{"compound": "H interstitial in an amorphous In-Sn mixed oxide (In:Sn = 5:1 by moles of metal)", "method": "DD-PBE0 + transition-state theory with r2SCAN prefactors", "remark": "a learned potential made the glass; the activation energy is too high, to judge by measurements on In-Ga-Zn oxides", "standard deviation over samples of the activation energy of the defect's diffusivity (charge +1, 100 to 400 °C) [eV]": 0.10}